InAl3As3Sb in No. 156 by DFT-PBEsol -> second-order elastic constant C13 32.47 GPa, second-order elastic constant C33 127.3 GPa, second-order elastic constant C44 25.34 GPa, Hill-averaged Poisson ratio 0.283, calculated Vickers hardness (empirical relation) 4.750 GPa, longitudinal wave speed c_L in a polycrystal 4.866 km s⁻¹
In2SrF4 in No. 139 by rVV10 -> second-order elastic constant C13 17.03 GPa, second-order elastic constant C33 33.45 GPa, second-order elastic constant C44 18.88 GPa, Hill-averaged Poisson ratio 0.249